{"formula": "BaMgAu4Ga2", "sg": "R-3m", "xc": "r2SCAN", "volume per atom [Å^3/atom]": 21.3}
{"formula": "Cs6AtBr5", "sg": "C2/m", "xc": "r2SCAN+rVV10", "volume per atom [Å^3/atom]": 49.1}
{"formula": "CaNbF7", "sg": "P21/m", "xc": "r2SCAN", "volume per atom [Å^3/atom]": 12.1}
{"formula": "Ra3MnNb2O9", "sg": "P-3m1", "xc": "r2SCAN+U", "volume per atom [Å^3/atom]": 14.6}
{"formula": "MoCo2Ru", "sg": "P4/mmm", "xc": "r2SCAN", "volume per atom [Å^3/atom]": 12.5}
{"formula": "Mg3RhPt2", "sg": "P-3m1", "xc": "r2SCAN", "volume per atom [Å^3/atom]": 15.1}
{"formula": "Y5GeSi2", "sg": "I4/mcm", "xc": "r2SCAN", "volume per atom [Å^3/atom]": 24.5}
{"formula": "Y2InGe", "sg": "P21/m", "xc": "r2SCAN", "volume per atom [Å^3/atom]": 25.5}